DFT results

C diffusion along the coincidence interface of Rh(111) with bcc Ta(110), CSL-type match of 6:5 surface cells, in-plane rotation 19.5°, Ta strain -0.4% and -2.4% | RPBE (remark: the same calculation in r2SCAN missed its lab check; an idealized interface; the defect probably lies lower away from the interface) | energy barrier for interstitial carbon migration parallel to [1̄01]: 0.85 eV | energy barrier for interstitial carbon migration parallel to [12̄1]: 0.85 eV